compound  case  theory  remark  oxygen-17 quadrupolar coupling C_Q [MHz]
low-density amorphous InGaZnO4 (4.75 g/cm³)  O atom (bonded to 3 In and 1 Zn; 3.90 Å from the defect) at an O vacancy (charge +2; the missing O was bonded to 3 In; nearest metals In at 2.3 Å, In at 2.5 Å, In at 2.7 Å, Ga at 3.2 Å and Ga at 3.6 Å)  LAK on r²SCAN geometries  such values missed their lab check; a learned potential made the glass  2.45